Simulation summary

HSE06 run on diamond cubic elemental silicon, substitutional Ta dopant (Ta_{Si}), charge 0, spin 1/2, about D2d symmetry, nucleus: Si with 4 Si at 2.35 to 2.36 Å, 3.9 Å from the atom with the most spin, mean of 8 alike finished: net unpaired spin inside the atomic Voronoi polyhedron = 0.012 electrons, spin-up minus spin-down s occupation in the atom's PAW sphere = 0.003 electrons, spin-up minus spin-down p occupation in the atom's PAW sphere = 0.004 electrons